As2Cd4Cs5I3Te2 (P4/mmm, #123) by r2SCAN meta-GGA => G-modulus 11 GPa, E 26 GPa
Ni2CuZn (P4/mmm) by r2SCAN meta-GGA => G-modulus 69 GPa, E 184 GPa
As7CdNaO18 (R3m, #160) by r2SCAN+rVV10 => G-modulus 62 GPa, E 156 GPa
RhS6Sc3 (C2/c, #15) by r2SCAN+rVV10 => G-modulus 39 GPa, E 98 GPa
GaNaTe2 (I-42d, #122) by r2SCAN meta-GGA => G-modulus 7 GPa, E 19 GPa
AuF6Sb (P-1, #2) by r2SCAN+rVV10 => G-modulus 8 GPa, E 22 GPa
Cd9Te7Se2 (P-4m2) by r2SCAN+rVV10 => G-modulus 13 GPa, E 35 GPa
BaP2Re2 (I4/mmm, #139) by r2SCAN meta-GGA => G-modulus 30 GPa, E 83 GPa
Ca5In2Pb13 (P4/m, #83) by r2SCAN meta-GGA => G-modulus 17 GPa, E 45 GPa
AgGdHg22Mg8Te32 (P-42m, #111) by r2SCAN+rVV10 => G-modulus 12 GPa, E 33 GPa
Ni3V2O8 (R-3m) by r2SCAN+U => G-modulus 69 GPa, E 179 GPa
NiFeAs4O8 (P-4b2) by r2SCAN+U => G-modulus 27 GPa, E 72 GPa
cadmium telluromolybdate (CdMoTeO6) (P-421m, #113) by r2SCAN meta-GGA => G-modulus 21 GPa, E 57 GPa
monoclinic barium orthotitanate by r2SCAN+U => G-modulus 31 GPa, E 82 GPa
N12Ni11SnZr36 (Pmm2, #25) by r2SCAN meta-GGA => G-modulus 83 GPa, E 212 GPa
cesium aluminum molybdate (CsAlMo2O8) (P-3m1, #164) by r2SCAN+rVV10 => G-modulus 30 GPa, E 72 GPa
Fe6Sn2B (P-62m) by r2SCAN meta-GGA => G-modulus 50 GPa, E 134 GPa
BaBiSbTe (R3m, #160) by r2SCAN+rVV10 => G-modulus 23 GPa, E 57 GPa
Nb2B (I4/mcm) by r2SCAN meta-GGA => G-modulus 157 GPa, E 383 GPa
K2Nd18Te21 (P-62m, #189) by r2SCAN+rVV10 => G-modulus 18 GPa, E 46 GPa
CoSn-type PtTl by r2SCAN+rVV10 => G-modulus 43 GPa, E 115 GPa
In2O10Sr2Ta3 (I4/mmm, #139) by r2SCAN+rVV10 => G-modulus 53 GPa, E 139 GPa
ordered HfSn0.5Ge0.5O4 (I-42m, #121) by r2SCAN meta-GGA => G-modulus 66 GPa, E 181 GPa
Ac5As4In (Cmcm, #63) by r2SCAN+rVV10 => G-modulus 33 GPa, E 84 GPa
Hf2S3 (C2/m) by r2SCAN meta-GGA => G-modulus 55 GPa, E 138 GPa
Cs2HgSe2 (Pbam, #55) by r2SCAN+rVV10 => G-modulus 7 GPa, E 18 GPa
Ca3Lu2Ge3O12 (Ia-3d) by r2SCAN meta-GGA => G-modulus 60 GPa, E 154 GPa
lanthanum nickel carbide (LaNiC2) (Amm2, #38) by r2SCAN meta-GGA => G-modulus 83 GPa, E 207 GPa
Ba2Pa2O7 (Fd-3m) by r2SCAN+rVV10 => G-modulus 55 GPa, E 144 GPa
As4Cs3Ga6Ge7 (F-43m, #216) by r2SCAN+rVV10 => G-modulus 40 GPa, E 95 GPa
Ca2Co3O8 (P2/c, #13) by r2SCAN+U => G-modulus 62 GPa, E 162 GPa
BeMgNaScSe5Zn (R3m, #160) by r2SCAN meta-GGA => G-modulus 25 GPa, E 65 GPa